Computed values

With DFT-LDA, we obtain for V₂TiSiC₄ (P3m1) (+1.5% uniaxial strain along [0001]) an electronic DOS in a window of about ±0.2 eV centered on the Fermi energy of 0.534 states/eV per atom, a strain energy of 1.958 meV per atom and a longitudinal stress in uniaxial tension (+) or compression (−) of 3.755 GPa.